Calculated properties

crystal	space group	case	theory	remark	net spin moment of the cell [μB]	largest spin moment on one atom [μB]
cubic double perovskite strontium aluminum tantalate	-	iron substituting for tantalum, substituted fraction x = 1/4	AK13	-	3	2.501
orthorhombic HfTiO4 (hafnium titanate)	#30	neutral vacancy on the titanium sublattice, 24-atom host supercell	GGA-PBEsol	-	4	0.571
fergusonite YNbO4	C2/c	Li substituting for Nb, 1 in 8	r2SCAN+D3(BJ)	-	4	0.780
Cu2CrS4	-	iron substituting for copper in a sheet, substituted fraction x = 1/8	r2SCAN meta-GGA	doubtful	3	3.137
tetragonal In3PAsSb	#115	neutral antisite indium on the arsenic sublattice, 24-atom host supercell	r2SCAN meta-GGA	doubtful	0.297	0.046
HgTe	P3221	Co substituting for Hg, 1 in 12	r2SCAN+rVV10	-	3	2.340
InGa2Al4N7	R3m	neutral Al vacancy (site 4 of 4), 42-atom cell	mBEEF	doubtful: the moment doesn't fit the electron count, so bands are partly filled on this k-mesh	2.749	0.582
orthorhombic CsNa2H2F	#71	neutral vacancy on the fluorine sublattice, 30-atom host supercell	DFT-LDA	-	1	0.358